At the ωB97M-V//r2SCAN+rVV10 level, the reaction O-H* + HfCp(OMe)3 → O-Hf(OMe)3* + CpH (HfCp(OMe)3 = (cyclopentadienyl)trimethoxohafnium) at a full inhibitor layer of aniline (bound by aniline + OH* → C6H6N* + H2O; 4.2 per nm²) on amorphous HfO2 with 6.7 OH per nm² (1.19 nm² cell) (remark: not checked against measurements; from a constrained structure, not a true saddle; one patch of a glass that a learned potential made) shows a transition-state energy (relative to the separated reactants) of 3.00 eV, an activation barrier (from the adsorbed state) of 3.82 eV and a shift of the transition-state energy by the inhibitor (inhibited less uninhibited surface, each at its best site) of 4.52 eV.

According to rev-vdW-DF2//r2SCAN+rVV10, the reaction O-H* + NiCp2 → O-Ni(C5H5)* + CpH (NiCp2 = bis(cyclopentadienyl)nickel) at a full inhibitor layer of (dimethylamino)trimethylsilane (bound by SiMe3(NMe2) + H* → SiC3H9* + C2H7N; 2.8 per nm²) on a-SiO₂ (4.1 OH/nm²) (1.45 nm² supercell) (remark: not checked against measurements; one patch of a glass that a learned potential made; the slab has a lower form) has a transition-state energy (relative to the separated reactants) of 2.46 eV, an activation barrier (from the adsorbed state) of 2.94 eV, a shift of the transition-state energy by the inhibitor (inhibited less uninhibited surface, each at its best site) of 2.18 eV, a reaction energy (from the separated reactants to the adsorbed products) of 1.61 eV and a reaction energy (from the separated reactants to the separated products) of 1.26 eV.

At the rev-vdW-DF2//r2SCAN+rVV10 level, the reaction Hf(MeCp)2Me2 → C14H19Hf* + H* (by C-H scission; Hf(MeCp)2Me2 = dimethylbis(methylcyclopentadienyl)hafnium) at a full inhibitor layer of butanethiol (bound by BuSH → C4H9S* + ½ H2; 6.1 per nm²) on clean Cu(111) (1.48 nm² supercell) (remark: not checked against measurements; a surface atom is drawn up, over an unknown barrier; from a constrained structure, not a true saddle) shows a transition-state energy (relative to the separated reactants) of 3.64 eV, an activation barrier (from the adsorbed state) of 4.08 eV and a shift of the transition-state energy by the inhibitor (inhibited less uninhibited surface, each at its best site) of 3.10 eV.

At the rev-vdW-DF2//r2SCAN+rVV10 level, the reaction SiH(NMe2)3 → Si(NMe2)3* + H* (SiH(NMe2)3 = tris(dimethylamino)silane) at a full inhibitor layer of aniline (bound by aniline → C6H6N* + ½ H2; 2.7 per nm²) on bare W(110) (1.48 nm² cell) (remark: not checked against measurements) shows a transition-state energy (relative to the separated reactants) of 0.96 eV, an activation barrier (from the adsorbed state) of 1.69 eV and a reaction energy (from the separated reactants to the adsorbed products) of -0.79 eV.

At the optB88-vdW//r2SCAN+rVV10 level, the reaction Ru(tmm)(CO)3 → Ru(tmm)(CO)2* + CO* (Ru(tmm)(CO)3 = tricarbonyl(trimethylenemethane)ruthenium) at a full inhibitor layer of 1,3-dimethylimidazol-2-ylidene (bound by IMe → C5H7N2* + ½ H2; 3.4 per nm²), less one molecule per cell, on bare TiN(100) (1.78 nm² cell) (remark: not checked against measurements; a higher saddle may lie on the way; an unconfirmed saddle; its electronic state is in doubt) shows a transition-state energy (relative to the separated reactants) of 0.54 eV, an activation barrier (from the adsorbed state) of 1.44 eV and a shift of the transition-state energy by the inhibitor (inhibited less uninhibited surface, each at its best site) of 1.12 eV.

At the rev-vdW-DF2//r2SCAN+rVV10 level, the reaction Ru(EtCp)2 → C14H17Ru* + H* (by C-H scission; Ru(EtCp)2 = bis(ethylcyclopentadienyl)ruthenium) at a full inhibitor layer of p-toluidine (bound by toluidine → C7H8N* + ½ H2; 1.9 per nm²) on clean Ru(0001) (1.57 nm² supercell) (remark: not checked against measurements) shows a transition-state energy (relative to the separated reactants) of 1.08 eV, an activation barrier (from the adsorbed state) of 1.83 eV, a shift of the transition-state energy by the inhibitor (inhibited less uninhibited surface, each at its best site) of 2.92 eV and a reaction energy (from the separated reactants to the adsorbed products) of 0.54 eV.